Simulation summary

## ZnMnO2 (Pmn2_1), (130) face
r²SCAN results
surface energy: 1.11 J m⁻²

## GaGeO2N (C2/m)
an optimally tuned hybrid with spin-orbit coupling results
calculated energy gap: 4.33 eV

## Hf2Zr2CuHg (P4/mmm), (001) face
r²SCAN results
surface energy: 1.34 J m⁻²

## Sr2Sn2V4WMoO22 (P1)
r2SCAN, static, by perturbation theory results
maximum static SHG coefficient for parallel polarizations: 8.50 pm/V
static powder d_eff: 5.81 pm/V

## TaC (tantalum(IV) carbide) (P6_3/mmc)
r2SCAN+rVV10, for the best-conducting or the mean polarisation results
remark: above a zero of ε1 at 2.85 eV that is too damped to count
lowest plasmon excitation energy (polarization-averaged or polarized along the best-conducting direction): 23.82 eV

## SiO2 (silicon(IV) oxide) (C2)
r²SCAN results
E_f: -3.01 eV/atom
expt.: SiO2 (alpha, P3121): formation enthalpy = -910.94 kJ/mol, or -3.1471 eV/atom (298 K)

## NO2F (Cmcm)
the Bethe-Salpeter equation for an X-ray absorption spectrum (on r2SCAN's bands) results
BSE absorption cross-section at the first F K-edge peak: 3.77 Mb

## La4SbO4Cl (Cmmm)
r²SCAN results
shear modulus μ: 28 GPa
E: 73 GPa

## BaPr4Cu4 (Immm)
r2SCAN+rVV10 results
E_f: -0.07 eV/atom

## CsHgSbTe3 (Cc)
r²SCAN results
V/N: 38.9 A^3/atom

## Zn2AlPSe2 (Cmc2_1)
r2SCAN+rVV10 results
shear modulus μ: 35 GPa
E: 90 GPa

## LiTl2FeF6 (Fm-3m)
r²SCAN results
volumetric mass density: 6.96 g/cm^3
energy above the lowest-energy combination of other phases: -6 meV/atom
cohesive energy (E_coh): 4.04 eV/atom